Calculated properties

orthorhombic ScZrCo2Si2 (Pmn2_1)
functional: r²SCAN
bulk modulus: 149 GPa

orthorhombic AlGeTaO6 (Pbcn)
functional: HSE
calculated minimum direct band gap: 4.74 eV
calculated electronic band gap Eg with SOC included: 4.71 eV